Computed values

* Ba₂FeBiO₆ (space group Fm3̄m): MS-B86bl (remark: not the ground state) volume 15 Å³/atom
* K₂CdGeTe₄ (space group I4̄2m): DFT (PBEsol) hole mass (harmonic mean over directions) 0.604 m_e
* SbPS (space group P4/nmm), lattice parameters set to SbPSe values: HSE06+D3(BJ) density of states within about 0.2 eV of the Fermi level 0.252 states/eV per atom
* RbVS₂ (space group R3̄m): r²SCAN+SOC (remark: doubtful: so small a gap may close between the k-points) theoretical band gap 0.1 eV
* K3AsP2 (space group C2/c), +1.6% uniaxial strain along [100], other dimensions held: optPBE-vdW (remark: doubtful) hole mass (harmonic mean over directions) 2.452 m_e
* ordered Ta₃Ga₀.₅Al₀.₅ (space group P6̄m2): MACE-MPA-0 (machine-learned potential) lowest optical phonon at the zone centre (negative if imaginary) 27.52 cm⁻¹
* IrPd (space group I41/amd): HISS density of states within about 0.2 eV of the Fermi level 0.711 states/eV per atom, mean Fermi velocity 5.593 10⁵ m/s
* NaSc2AsO6 (space group R3): DFT (PBEsol) (remark: without LO-TO splitting) top optical phonon 701 cm-1
* CoPt12Li3 (space group P4/mmm): SOGGA density of states within about 0.4 eV of the Fermi level 0.779 states/eV per atom, spin polarisation near the Fermi level -18.96 %, largest spin moment on one atom 1.968 μB
* C₁₈H₁₂N₄ (space group P1̄), pressurized to 0.5 GPa: DFT-LDA theoretical smallest direct gap 1.524 eV
* Cd3Mg2Se4Te (space group R3m): PET-OMAD-S+D3(BJ) (machine-learned potential) lowest optical phonon at the zone centre (negative if imaginary) 19.83 cm⁻¹
* Zr₄Pd₅In (space group P4/mmm): DFT (PBEsol) volume 18 Å³/atom
* CaPdAgSn₂ (space group F222), F222 ordering: SevenNet-l3i5 (machine-learned potential) volume 24 Å³/atom
* Al₄AsP₃S₈Se₈ (space group C2): r2SCAN meta-GGA hole mass (harmonic mean over directions) 1.281 m_e
* IrCoPb₂ (space group P4/mmm): rSCAN net moment 0.5 μB/atom
* MgMn3Te4 (space group P-43m): DFT (PBEsol) (remark: not the ground state) lowest optical phonon at the zone centre (negative if imaginary) 39.55 cm⁻¹
* Cr₃As₂O₈ (space group P1̄): MACE-MPA-0 (machine-learned potential) (remark: not the ground state) volume 14 Å³/atom
* Ti2HfS4Se2 (space group Cm), at 4 GPa: rev-vdW-DF2 volume 19 Å³/atom
* C₁₀H₁₀Br₆IN₂P (space group C2/m): HSE06+D3(BJ) (remark: doubtful: it includes the strain energy of another functional's geometry) energy of formation -0.1 eV/atom
* Cu₂ZnGeS₄ (copper zinc germanium sulfide) (space group Ama2): r²SCAN+D3(BJ) (remark: doubtful: it includes the strain energy of another functional's geometry) energy of formation -0.6 eV/atom
* ScCsSe2O8 (space group P-3m1): r2SCAN meta-GGA median energy of the optical transitions 10.47 eV
* ordered MnSe₀.₅Te₀.₅ (space group Pmmn): DFT (PBEsol) (remark: not the ground state) net moment 2.1 μB/atom
* CoB (cobalt monoboride) (space group I4₁/amd), biaxially strained by -1% in the (001) plane: HSE06 hybrid DFT theoretical band gap 0.0 eV; vs expt.: unstrained CoB (Pnma): band gap 0 eV (a metal, no gap)
* Ru₂HfVN₄ (space group R3m): DFT (PBEsol) energy of formation -0.5 eV/atom